Calculated properties

Formula	Symmetry	Case	Theory	Remark	Result
Ti3AlC2	P63/mmc	-1.5% uniaxial strain along [0001]	GGA-PBEsol	-	near-Fermi-level density of states (DOS, window half-width ≈ 0.4 eV) 0.310 states/eV per atom; strain energy Es 2.651 meV per atom; uniaxial stress (+ tensile, − compressive) -4.405 GPa
Eu-In-Al compound Eu2InAl3	R-3m	-	DFT-LDA	-	highest spin moment of any atom 6.699 Bohr magnetons
Al3PAs2	P3m1	-	GGA-PBE	-	hole effective mass (harmonic mean over directions) 0.303 m_e
scandium lutetium oxide (ScLuO3)	R-3c	-	GGA-PBE	-	hole effective mass (harmonic mean over directions) 0.812 m_e
tantalum vanadium oxide (TaVO5)	P2_1/m	uniaxial strain ε = -1% along [100]	GGA-PBEsol	doubtful	CBM effective mass 4.63 m_e
Mn-Ir-Al compound Mn3Ir2Al3	P-6m2	-	GGA-PBEsol	doubtful: it includes the strain energy of another functional's geometry	formation enthalpy -0.26 eV per atom
perovskite potassium trifluoronickelate	-	(001) biaxial strain, ε = +1.6%	GGA-PBEsol	doubtful	strain energy Es 2.671 meV per atom; mean in-plane stress (negative in compression) 2.643 GPa
HfZrO4 (hafnium zirconate)	P2_1/m	-	vdW-DF-cx	-	cell volume per atom 11.1 Å³ per atom
barium niobium manganese phosphide (BaNbMnP2)	I-4m2	-	SevenNet-0 (machine-learned potential)	-	elastic constant C44 27.91 GPa
SiC	P-6m2	+3.6% biaxial strain in the (0001) plane	rev-vdW-DF2	-	lowest zone-center optical phonon frequency (negative if imaginary) 63.88 cm-1
K2PdBr4 (potassium tetrabromopalladate)	P4/mmm	-	GGA-PBEsol	doubtful	average high-frequency dielectric constant 3.192; n∞ (orientational average) 1.787
Sc4AlN5	I4/mmm	-	GGA-PBE	-	cell volume per atom 11.0 Å³ per atom
inverse perovskite LiSrH3	Pm-3m	-	SCAN	-	calculated min. direct gap 3.445 eV
manganese zinc telluride (MnZnTe2)	P-3m1	-	GGA-PBEsol	not the ground state	near-Fermi-level density of states (DOS, window half-width ≈ 0.2 eV) 0.576 states/eV per atom; ⟨vF⟩ 4.216 10⁵ m/s; spin polarization ratio near the Fermi energy 0.74 %; highest spin moment of any atom 3.845 Bohr magnetons
lanthanum iron aluminum oxide (La2FeAlO6)	P4/mmm	-	PET-OMat-S (machine-learned potential)	without LO-TO splitting	highest Γ-point phonon frequency 707 cm-1
barium calcium vanadium oxide (BaCaVO4)	I4mm	(100) plane strained biaxially by +3%, remaining dimensions unchanged	GGA-PBEsol	-	spin polarization ratio near the Fermi energy 84.93 %; highest spin moment of any atom 0.693 Bohr magnetons; mean in-plane stress (negative in compression) 5.758 GPa
Si4C3Ge	Amm2	-	GGA-PBEsol	-	cell volume per atom 12.6 Å³ per atom
SnSi6C7	R3m	(11-20) plane strained biaxially by +2%, remaining dimensions unchanged	GGA-PBE	-	hole effective mass (harmonic mean over directions) 0.594 m_e; strain energy Es 13.68 meV per atom; mean in-plane stress (negative in compression) 9.408 GPa
lead mercury sulfide (PbHgS2)	R-3m	-	GGA-PBE	doubtful: it includes the strain energy of another functional's geometry	formation enthalpy -0.22 eV per atom
WSnS4	Pmma	-0.5% uniaxial strain along [010]	r2SCAN+rVV10	doubtful: it relaxed to a cell whose proportions differ from the given one's by over 8%	cell volume per atom 21.1 Å³ per atom
Pb6SiO8	P6_3mc	using the Sn6SiO8 cell parameters	HSE	-	calculated min. direct gap 2.887 eV
In5AlAs6	P3m1	-2.25% biaxial strain in the (0001) plane, other dimensions held	PET-MAD-S 1.6+D3(BJ) (machine-learned potential)	-	strain energy Es 12.89 meV per atom; mean in-plane stress (negative in compression) -3.555 GPa
KAlSTe	Pmm2	under 3 GPa pressure	PET-OMat-S (machine-learned potential)	-	cell volume per atom 30.2 Å³ per atom
platinum nickel palladium silicide (Pt4Ni4Pd3Si5)	Pm	+0.75% [010]/[001] shear strain	GGA-PBE	-	near-Fermi-level density of states (DOS, window half-width ≈ 0.4 eV) 0.495 states/eV per atom